| Compound | System | Method | Remark | Position of the 0/-1 charge transition level relative to the valence-band maximum of 4H-SiC [eV] | Position of the -1/-2 charge transition level relative to the valence-band maximum of 4H-SiC [eV] |
|---|---|---|---|---|---|
| near-interface C interstitial in nitrided SiO2/4H-SiC on the polar faces | 0.6 Å into the amorphous SiO2 from interface 2, the C face, (000-1), of 4H-SiC against nitrided SiO2, bonded to 1 C + 1 O at charge +2, bonded to 1 C + 1 O + 1 Si at charge -2 | TASK | one site in one model; one charge is only metastable; includes a wider rearrangement of the stack; the defect moves or rebonds away from this site; the same calculation in HSE06 missed its lab check | 2.99 | 3.95 |